| crystal | space group | functional | magnetic moment [μB per atom] |
|---|---|---|---|
| I-Cu2WS4 | I-42m | HSE06+D3 | 0.00 |
| LaCeScPN$_5$ | Fmmm | r²SCAN | 0.00 |
| Ag$_{16}$Cd$_8$Ge$_7$RuS$_{32}$ | P1 | r²SCANh | 0.00 |
| AgAu$_2$Sc$_2$InO$_6$ | C2/m | HSEsol | 0.00 |